Computed values

[RPBE//r2SCAN+rVV10] amorphous Si3N4 surface terminated with 4.3 NH2 and 4.3 NH per nm², etch step (*N)3SiF + HF(g) → (*N)2SiF2 + *NH (HF breaking the Si-N back bond, with a neighbouring group of the surface as the proton's relay), Si site with initial bond lengths Si-F 1.61 Å and Si-N 1.74, 1.74, 1.75 Å, breaking the 1.74 Å bond, 1.16 nm² cell (remark: r2SCAN+rVV10 missed its lab check on barriers; a higher saddle may lie on the way; its edge-sharing tetrahedra may be unusually reactive; one patch of a glass that a learned potential made; one site of one small amorphous model; the saddle covers only a later part of the step; the surface is metastable, as it has a lower form): relative TS energy (separated reactants = 0) = 1.58 eV
[B3LYP-D4/C-PCM] first intermediate along the water-hydrolysis pathway of the Si-Ge bond of Si(GeH3)(OH)F-GeH3 (SiGe cluster) in aqueous solution, 3 further explicit waters, in pure water, associative path; at this point: adduct: interatomic distance r(Si-Ge) for the bond to the departing group = 2.404 Å
[RPBE on r2SCAN geometries] TaSi2 (tantalum silicide) [P6222], Os impurity, element-rich limits at μ_i = μ_i(pure element) or where a vacancy formation energy reaches zero, other compounds neglected (remark: not checked against measurements): equilibrium E_a for interstitial diffusion from the ground-state site, Ta-rich = 4.15 eV, equilibrium E_a for interstitial diffusion from the ground-state site, Si-rich = 5.37 eV
[rev-vdW-DF2] reaction Hhfac* → hfac* + H* on Al/Cu-terminated θ-CuAl2(101), Hhfac: hexafluoroacetylacetone (enol), hfac: hexafluoroacetylacetonate (remark: the surface itself rearranges): oxygen-hydrogen distance in the activated complex (bond being broken) = 1.41 Å, ν_imag of the transition state (magnitude, slab frozen) = 1192 cm-1, net Bader charge of the adsorbate at the transition state = -2.23 e, zero-point energy correction to the forward activation energy = -0.19 eV
[harmonic transition-state theory on RPBE//rev-vdW-DF2] adsorbed-state dissociation Ti(CH3C(CH3)O)* → Ti* + CH3C(CH3)O* on Ti5Si3(0001) terminated by both Si and Ti (remark: the program warned about an electronic state): log10 of the reverse rate constant in s⁻¹ at 300 °C, per site at unit coverages = 5.8
[hybrid DFT (HSE06)] hexagonal La2O3, silicon–germanium complex (SiLa–GeLa), charge +1, spin 1/2, about C1 symmetry, nucleus: O with 1 Si at 1.67 Å and 2 La at 2.42 to 2.43 Å, 2.77 Å from the atom with the most spin (remark: this charge is never the stable one): isotropic ¹⁷O HFCC = -38.0 MHz, anisotropic ¹⁷O hyperfine coupling constant b (A∥ = a + 2b) = -6.11 MHz, quadrupolar coupling constant χ of oxygen-17 = -2.21 MHz, EFG asymmetry parameter η = 0.69, net spin within the atom's Voronoi cell = 0.050 electrons, integrated s spin density inside the atomic PAW sphere = 0.005 electrons
[DFT (r2SCAN)] amorphous oxide of In and Zn in the atomic ratio 1:5, Zn atom (bonded to 4 O; 2.39 Å from the defect) at two interstitial H from a split H2 (charge 0; as one H on metal and a hydroxyl; the metals nearest to either H are Zn at 1.6 Å, Zn at 2.4 Å, Zn at 2.5 Å, In at 2.6 Å and In at 2.7 Å) (remark: not checked against measurements; a learned potential made the glass; includes a lasting rearrangement of the glass; with the core hole its sign may differ): initial-state Zn 1s core-level binding energy shift relative to the Zn average in the defect-free film = -0.07 eV, initial-state zinc 1s core-electron binding energy minus that of the same atom without the defect = 0.45 eV
[r2SCAN+rVV10] pristine iridium (111) substrate, N atom (in C8H20N2Si; bonded to H, C and Si) of reacted SiH2(NHtBu)2 (split into C8H20N2Si (on Ir) and 2 × H (on Ir)), θ = 0.63 nm⁻² (remark: other products may be lower): bond distance R(N–H) = 1.02 Å, bond distance R(N–C) = 1.49 Å, bond distance R(N–Si) = 1.71 Å, height z (z = 0 at the top heavy atom of the adsorbate-free surface) = 3.3 Å
[DFT (r2SCAN)] amorphous mixed oxide of indium, gallium and zinc in the atomic proportions 2:1:3, Ga atom (with a share of the trapped electrons; neighbours O at 1.83, 1.94 and 1.98 Å; nearest metal In at 2.70 Å; 3.02 Å from the defect) at an O vacancy holding one H (charge -1; as H on metal; the missing O was bonded to 2 In, 1 Ga and 1 Zn; nearest metals In at 2.0 Å, In at 2.2 Å, Zn at 2.5 Å, Ga at 3.0 Å and Zn at 3.1 Å) (remark: a learned potential made the glass; metals trap two of the electrons, and in HSE06 such forms are almost never as stable as charge +1): s-electron gain inside the atomic sphere vs. the same atom with no defect = 0.11
[RPBE ΔSCF on r2SCAN+rVV10 geometries] bare Cu(111), C atom (bonded to 2 H, O and C; one of 4 alike) of intact adsorbed Si(OEt)4, coverage 0.67 per nm² (remark: not checked against measurements): core-level C 1s binding-energy shift (relative to C bonded to 2 H, O and C in gaseous Si(OEt)4, after adding the adsorbate-free surface's work function) = -0.62 eV
[a mean-field microkinetic model on optB88-vdW//rev-vdW-DF2 (worse than guessing on published processes)] thermal ALD of MoSi2 on Si-terminated hexagonal MoSi2(10-11) from Mo(N(CH3)2)4, then Si2Cl6, then H2, doses: 10 Pa for 2 s then 100 Pa for 10 s then 100 Pa for 10 s, with 5 s purges (remark: this model missed its lab check; growth from the precursor alone may be false; the model has no sink for the precursor's carbon, so any that stays limits growth; saturation is unsure, as dense layers rebuild the surface; unlimited, CVD-like growth from an endless supply of gas, off the film's composition, with solid MoC favoured): net Mo GPC at 100 °C = 10 atoms/nm², net Si GPC at 100 °C = 0.00 atoms/nm²
[r2SCAN-D4/SMD//B3LYP-D4] aqueous cleavage of the Si-C bond of SiF3-CH2OH (a cluster model of a low-k film, as made or after a plasma) by HF2⁻, extra explicit waters: 3, etchant: 1 M, mechanism: associative (remark: this method missed its lab check): activation free energy at 25 °C (largest rise from the reactants or any earlier minimum) = 94.7 kJ mol⁻¹, log10 of the per-bond transition state theory rate in s⁻¹ at 25 °C in 1 M etchant = -3.8
[r2SCAN+rVV10] Zn_5 supported on single-layer h-BN, most stable isomer lying flat on the surface: closest Zn···Zn contact within the cluster = 2.67 Å, d_min(B_surf) = 3.42 Å, cluster charge by Bader (QTAIM) partitioning = 0.07 e, net Hirshfeld spin moment of the cluster = 0.0 Bohr magnetons, cluster–support adhesion energy, E_adh (gas-phase cluster fixed in the adsorbed geometry as reference, positive for binding) = 0.78 eV
[RPBE//rev-vdW-DF2] reaction Rh(C2H4)2(Cp)* + H* → Rh(C2H4)2* + CpH* on Rh(211) precovered with 11.2 H per nm², periodic surface cell of 1.78 square nanometres (remark: only an estimate, as no saddle converged; the clean surface's cell may differ in width; the clean surface's value is doubtful; it binds differently on the clean surface): change in transition-state energy from the clean surface, with both energies relative to the gas = 0.89 eV
[HSE06-D3(BJ)//r2SCAN+rVV10] hydroxylated α-cristobalite SiO2(101) (single silanols, 4.9 OH/nm²), reaction O-SiH3* + tBuOH → O-SiH2(OtBu)* + H2 (co-reactant's ligand exchange; following O-H* + SiH3(NiPr2) → O-SiH3* + HNiPr2; the grafted Si is bonded to one O of the surface), computational cell spanning 1.63 nm^2: slab LUMO energy relative to vacuum after the reaction step (any gaseous product removed) = -0.95 eV
[rev-vdW-DF2] gaseous AlC12H25N2 in the saturated vapor over solid Al2(C8H15N2)2(Et)4 (C8H15N2 has SMILES CCC(C)N=C1CCC[N-]1), molecular crystal, space group P21/c, 2 formula units per primitive cell (remark: this method missed its lab check on differences between like compounds; melting and decomposition are ignored; this method overstates metal-organics' vapor pressures, on average over tenfold; this functional's sublimation energies depend on the pseudopotentials): molar fraction at a saturation vapour pressure of 1 Torr = 1
[DFT (r2SCAN)] Cu3Sn intermetallic [Pmmn], D0a, axes ordered b < c < a, shear system (001)[010] with the remaining five stress components relaxed: deformation energy (1.4% strain in shear) = 0.5 meV atom⁻¹, deformation energy (3.5% strain in shear) = 3.0 meV atom⁻¹, deformation energy (7% strain in shear) = 11.6 meV atom⁻¹, deformation energy (10.5% strain in shear) = 25.0 meV atom⁻¹, deformation energy (12.2% strain in shear) = 33.0 meV atom⁻¹, deformation energy (12.8% strain in shear) = 35.8 meV atom⁻¹
[PBEsol ΔSCF on r2SCAN+rVV10 geometries] hydroxylated monoclinic HfO2(-111), with 2.3 terminal OH and 2.3 bridging OH per nm², surface O atom (bonded to Hf, and to Si of the adsorbate; level with the adsorbate-free surface's top heavy atom) beside the adsorbed product of the step O-SiH2(NHtBu)* + H2O → O-SiH2(OH)* + tBuNH2 (earlier: SiH2(NHtBu)2 binds at O-H and loses NHtBu as tBuNH2), coverage 0.76 per nm² (remark: its lab check passed, but had no case like this; the product may have lower forms): O 1s binding energy (referenced to the vacuum level of the adsorbate-free surface, calibrated to one measured line) = 535.46 eV, O 1s chemical shift referenced to the substrate's own O 1s line = 0.11 eV
[LAK on r2SCAN geometries] amorphous In-Ga-Zn oxide (In:Ga:Zn = 5:1:6), O atom (bonded to 2 In and 2 Zn; 3.60 Å from the defect) at interstitial H (charge +1; as a hydroxyl; nearest metals Ga at 2.6 Å, In at 2.7 Å, In at 2.8 Å, In at 2.9 Å and Zn at 3.3 Å) (remark: such values missed their lab check; a learned potential made the glass; the sign means little, as η is near 1): ¹⁷O C_Q = -2.58 MHz
[r2SCAN on HSE06 geometries] corundum (Al2O3), silicon–nitrogen complex (SiAl–NO), charge +1, spin 1/2, about C1 symmetry, nucleus: O with 1 Si at 1.86 Å and 3 Al at 1.89 to 2.01 Å, 2.56 Å from the atom with the most spin (remark: in a test radical the isotropic part was over 25% off the all-electron value): isotropic ¹⁷O HFCC = -9.17 MHz, anisotropic ¹⁷O hyperfine coupling constant b (A∥ = a + 2b) = -6.51 MHz
[TASK on r2SCAN+rVV10 geometries] MFM capacitor at V = 0 (film: Pca21 Hf0.5Zr0.5O2 (001), both electrodes: Mo (110)), 8-cation-plane ordered-alloy film, bcc Mo electrodes strained to the film's in-plane lattice, abrupt monodomain model, P referenced to cubic fluorite, top electrode's interfacial plane replaced by Nb, polarization directed away from the top interface (remark: not checked against measurements): change in the top-interface n-type Schottky barrier height relative to the unmodified interface = -0.56 eV
[hybrid DFT (HSE06)] monoclinic ZrO2, titanium–nitrogen complex (TiZr–NO), charge 0, spin 1/2, on the O site with 3 Zr at a mean 2.09 Å, about C1 symmetry, nucleus: Zr with 6 O at 2.05 to 2.25 Å and 1 N at 2.18 Å, 2.18 Å from the atom with the most spin (remark: hardly checked against measurements for such a metal; this charge is never the stable one; the isotropic part is numerically unsure by about 3 MHz; the isotropic part lacks core polarization): A(⁹¹Zr) principal value (smallest in magnitude) = 8.52 MHz, A(⁹¹Zr) principal value (middle in magnitude) = 12.3 MHz, ⁹¹Zr hyperfine interaction tensor eigenvalue of greatest magnitude = 12.9 MHz
[rev-vdW-DF2] reaction Ru(EtCp)(dmpd)* + H* → Ru(dmpd)* + EtCpH* on Ru(10-11), EtCpH: 1-ethylcyclopentadiene, dmpd: 2,4-dimethylpentadienyl (remark: this method missed its lab check; the path may rise further; only an estimate, as no saddle converged): activation barrier with respect to the separately adsorbed reactants = 1.35 eV
[ωB97X-D3(BJ)] reaction of GaH(C2H5)2 with H2 to form GaH2(C2H5) and C2H6 in the gas phase: activation entropy at 298 K and 1 bar relative to the separated reactants on the singlet surface = -123.4 J/(mol K), change in zero-point energy on going from the free reactants to the singlet transition state = 13.5 kJ mol⁻¹
[harmonic transition-state theory on r2SCAN+rVV10//rev-vdW-DF2] formation of surface-bound Al(N(CH3)2)Cl and N(CH3)2 species from adsorbed Al(N(CH3)2)2Cl on the (110) face of RuAl terminated by aluminum and ruthenium (remark: the same calculation in rev-vdW-DF2 missed its lab check on barriers; the slab's lower magnetic state isn't used): log10 of the forward rate constant in s⁻¹ at 200 °C = 6.1, log10 of the forward rate constant in s⁻¹ at 300 °C = 7.3, log10 of the forward rate constant in s⁻¹ at 400 °C = 8.1, log10 of the reverse rate constant in s⁻¹ at 300 °C, per site at unit coverages = 10.0, log10 γ at 300 °C, γ = reaction probability per gas-surface collision = 0.0
[DFT (r2SCAN)] HfZrO4 (hafnium zirconium oxide) [Pc], yttrium–magnesium complex (YHf–MgHf), polar o-phase, (001) planes stacked Hf/Zr/Hf/Zr, q = -1: Bader charge of one O atom 1.6 Å from the defect center = -0.75 e, Bader charge of one O atom 2.0 Å from the defect center = -1.34 e, Bader charge of one O atom 2.3 Å from the defect center = -1.35 e, Bader charge of one O atom 2.5 Å from the defect center = -1.37 e, Bader charge of one O atom 2.6 Å from the defect center = -1.33 e, Bader charge of one O atom 2.7 Å from the defect center = -1.33 e
[DFT (r2SCAN)] ZnO (zinc oxide) [P63mc], B4 phase, fixed isotropic pressure 8 GPa, tensile axis [2-1-10], all other stresses relaxed, hydrostatic state as the reference for stress and strain: H(ε = 13.1%) − H(ε = 0) in tension = 48.2 meV atom⁻¹, H(ε = 13.8%) − H(ε = 0) in tension = 52.0 meV atom⁻¹, H(ε = 15%) − H(ε = 0) in tension = 59.6 meV atom⁻¹, H(ε = 17.5%) − H(ε = 0) in tension = 72.8 meV atom⁻¹
[LC-ωPBE-D3(BJ)/SMD//B3LYP-D4] the aqueous cleavage of the Si-H bond of Si(SiH3)3-H (a cluster model of silicon) by HF, 6 further explicit waters, etchant at 1 mol/L, associative path (remark: this method missed its lab check): activation free energy at 25 °C (largest rise from the reactants or any earlier minimum) = 100.2 kJ mol⁻¹, log10 of the per-bond transition state theory rate in s⁻¹ at 25 °C in 1 M etchant = -4.8
[binary-encounter-Bethe (BEB) theory on G0W0 levels//ωB97X-D3(BJ)] gaseous AgI, name: silver monoiodide (remark: not checked against measurements): k_ion (Maxwellian electrons, k_BT = 2 eV) = 9.2e-16 m³/s, k_ion (Maxwellian electrons, k_BT = 3 eV) = 5.6e-15 m³/s, k_ion (Maxwellian electrons, k_BT = 5 eV) = 2.7e-14 m³/s, k_ion (Maxwellian electrons, k_BT = 10 eV) = 1.1e-13 m³/s
[LAK on r2SCAN geometries] amorphous mixed oxide of indium, gallium and zinc in the atomic proportions 1:4:1, O atom (bonded to 2 Ga and 2 Zn; 3.53 Å from the defect) at interstitial H (charge -1; as a hydroxyl; nearest metals Ga at 2.4 Å, Ga at 2.4 Å, Ga at 2.5 Å, In at 2.6 Å and Ga at 2.8 Å) (remark: such values missed their lab check; a learned potential made the glass; metals trap two of the electrons, and in HSE06 such forms are almost never as stable as charge +1; includes a lasting rearrangement of the glass): ¹⁷O C_Q = 3.58 MHz
[LAK on r2SCAN geometries] amorphous form of Ga2O3, O atom (bonded to 3 Ga; 2.73 Å from the defect) at an O vacancy with one H 2.4 Å away (charge -1; as H on metal; the missing O was bonded to 4 Ga; the metals nearest to the vacant site are Ga at 1.2 Å, Ga at 1.5 Å, Ga at 3.2 Å, Ga at 3.4 Å and Ga at 3.4 Å) (remark: such values missed their lab check; a learned potential made the glass; metals trap two of the electrons): ¹⁷O C_Q = 6.57 MHz
[DFT (LDA)] SrTiO3 (perovskite, 8 f.u. cell, 4 Ba in place of Sr, 4 Zr in place of Ti), monodomain at 0 K and constant strain, one unstressed quasi-random configuration, SG P1, pseudocubic lattice parameters a ≤ b ≤ c (remark: the same calculation in r2SCAN+rVV10 missed its lab check; the cell is polar, so this may be a frozen ferroelectric's response; omits the quantum motion that keeps real SrTiO3 non-polar): mean static relative permittivity = 63.6, a-axis static dielectric constant = 71.8, ε_b(0) = 58.4, static relative permittivity along the c axis = 60.4